Compound	Space group	System	Functional	Result
Fe-Ni compound Fe₅Ni	Cmmm	-	r2SCAN+DMFT at 600 K with a fixed double counting	resistivity's change with a tenth of the assumed scattering rate 10 %; paramagnet's power factor at 600 K by DMFT 0.0 μW/(cm K²); paramagnet's electronic thermal conductivity at 600 K by DMFT 19.3 W/(m K)
Mg-Mn-Sn compound MgMn₆Sn₆	P6/mmm	-	r2SCAN+DMFT at 600 K with a fixed double counting	resistivity's change with a tenth of the assumed scattering rate 1 %; paramagnet's power factor at 600 K by DMFT 0.1 μW/(cm K²); paramagnet's electronic thermal conductivity at 600 K by DMFT 7.1 W/(m K)
manganese tin hydride Mn₃SnH	Pm3̄m	j: 0.3, double counting: fixed, bands: r2scan, kelvin: 600	r2SCAN+DMFT at 600 K with J = 0.3 eV and a fixed double counting	resistivity's change with a tenth of the assumed scattering rate 24 %; paramagnet's electronic thermal conductivity at 600 K by DMFT 14.3 W/(m K)
manganese iron arsenide MnFeAs	P6̄2m	-	r2SCAN+DMFT at 600 K with a fixed double counting	resistivity's change with a tenth of the assumed scattering rate 1 %; paramagnet's power factor at 600 K by DMFT 0.1 μW/(cm K²); paramagnet's electronic thermal conductivity at 600 K by DMFT 6.4 W/(m K)
Co-Os compound Co₅Os₃	Cmmm	-	r2SCAN+DMFT at 600 K with a fixed double counting	resistivity's change with a tenth of the assumed scattering rate 68 %
zirconium iron silicide ZrFe₃Si₂	P6/mmm	double counting: fixed, bands: r2scan, kelvin: 600	r2SCAN+DMFT at 600 K with a fixed double counting	resistivity's change with a tenth of the assumed scattering rate 34 %; paramagnet's electronic thermal conductivity at 600 K by DMFT 18.1 W/(m K)
Mn-Fe compound Mn₂Fe₃	C2/c	-	r2SCAN+DMFT at 600 K with a fixed double counting	resistivity's change with a tenth of the assumed scattering rate 4 %; paramagnet's power factor at 600 K by DMFT 0.0 μW/(cm K²); paramagnet's electronic thermal conductivity at 600 K by DMFT 14.2 W/(m K)
samarium iron cobalt boride SmFe₂Co₂B	Cmm2	-	r2SCAN+DMFT at 600 K with a fixed double counting	resistivity's change with a tenth of the assumed scattering rate 3 %; paramagnet's power factor at 600 K by DMFT 0.0 μW/(cm K²); paramagnet's electronic thermal conductivity at 600 K by DMFT 11.0 W/(m K)
YMn₂PN	Cmcm	-	r2SCAN+DMFT at 600 K with a fixed double counting	resistivity's change with a tenth of the assumed scattering rate 5 %; electrons' thermal conductivity at 600 K by DMFT 7.54 W/(m K)
erbium iron cobalt boride ErFe₂Co₂B	Cmm2	-	r2SCAN+DMFT at 600 K with a fixed double counting	resistivity's change with a tenth of the assumed scattering rate 12 %; paramagnet's electronic thermal conductivity at 600 K by DMFT 13.6 W/(m K)
L21 Co₂FeAl	-	j: 0.5, double counting: fixed, bands: r2scan, kelvin: 600	r2SCAN+DMFT at 600 K with J = 0.5 eV and a fixed double counting	resistivity's change with a tenth of the assumed scattering rate 8 %; paramagnet's power factor at 600 K by DMFT 6.5 μW/(cm K²); paramagnet's electronic thermal conductivity at 600 K by DMFT 9.1 W/(m K)
Sc-Fe-Co compound ScFeCo₂	Fm3̄m	double counting: fixed, bands: r2scan, kelvin: 600	r2SCAN+DMFT at 600 K with a fixed double counting	resistivity's change with a tenth of the assumed scattering rate 12 %; paramagnet's power factor at 600 K by DMFT 0.5 μW/(cm K²); paramagnet's electronic thermal conductivity at 600 K by DMFT 12.0 W/(m K)
Fe-Co compound Fe₉Co₇	Pm3̄m	j: 0.6, double counting: fixed, bands: r2scan, kelvin: 600	r2SCAN+DMFT at 600 K with J = 0.6 eV and a fixed double counting	resistivity's change with a tenth of the assumed scattering rate 21 %; paramagnet's power factor at 600 K by DMFT 0.2 μW/(cm K²); paramagnet's electronic thermal conductivity at 600 K by DMFT 29.6 W/(m K)
iron aluminum germanide Fe₃Al₂Ge	P3̄m1	double counting: fixed, bands: r2scan, kelvin: 600	r2SCAN+DMFT at 600 K with a fixed double counting	resistivity's change with a tenth of the assumed scattering rate 71 %
iron cobalt germanide Fe₆CoGe	R3̄m	-	r2SCAN+DMFT at 600 K with a fixed double counting	resistivity's change with a tenth of the assumed scattering rate 4 %; paramagnet's power factor at 600 K by DMFT 0.0 μW/(cm K²); paramagnet's electronic thermal conductivity at 600 K by DMFT 12.7 W/(m K)
Zr-Mn-Ni compound Zr₂Mn₃Ni	R3̄m	-	r2SCAN+DMFT at 600 K with a fixed double counting	resistivity's change with a tenth of the assumed scattering rate 11 %; paramagnet's power factor at 600 K by DMFT 0.0 μW/(cm K²); paramagnet's electronic thermal conductivity at 600 K by DMFT 12.7 W/(m K)